| Crystal | Case | Method | Remark | net Ru growth per cycle at 100 °C [atoms/nm²] |
|---|---|---|---|---|
| thermal atomic layer deposition of Ru on Ru(101̄5) using Ru(EtCp)2 and HCOOH | doses: 10 Pa for 2 s then 100 Pa for 10 s, with 5 s purges | a mean-field microkinetic model on optB88-vdW//rev-vdW-DF2 (worse than guessing on published processes) | this model missed its lab check; every site acts as a step edge in the model; the precursor already loosens a ligand as it lands; the model has no sink for the precursor's carbon, so any that stays limits growth; no growth of Ru; that may be false, as this functional puts deposition too far uphill | 0.00 |